Simulation summary

We ran HSE on the manganese-indium pair (Mn_Ga–In_Ga) in gallium nitride (charge -1, spin 5/2, about Cs symmetry, nucleus: Ga with 4 N at 1.90 to 1.96 Å, 3.16 Å from the atom with the most spin, mean of 2 alike) (remark: the isotropic part lacks core polarization) and found that its Fermi contact term for ⁶⁹Ga is 7.99 MHz and its Ga-69 dipolar hyperfine constant A_dip (A∥ = A_iso + 2A_dip) is 0.56 MHz.
When Li on Ga's site next to Zr on Ga's site in β-Ga2O3 (space group C2/m) (charge 0, spin 1/2, on the Ga site with 4 O at a mean 1.84 Å and the Ga site with 6 O at a mean 2.00 Å, about C1 symmetry, nucleus: Ga with 6 O at 1.92 to 2.07 Å, 2.0 Å from the atom with the most spin) is calculated with PBEsol on HSE06 geometries (remark: the isotropic part lacks core polarization), the Fermi contact term for ⁶⁹Ga is -56.4 MHz and the Ga-69 dipolar hyperfine constant A_dip (A∥ = A_iso + 2A_dip) is -0.43 MHz.